Calculations on triclinic GaCl₃ (P1̄, triclinic) (at 2 GPa) with DSH yield a calculated smallest direct gap of 6.755 eV and a median energy of the optical transitions of 12.53 eV.
Calculations on rhombohedral COSe (R3m, rhombohedral) (+4.5% biaxial strain in the (10-10) plane) with rVV10 yield a mean electron effective mass of 1.36 m_e.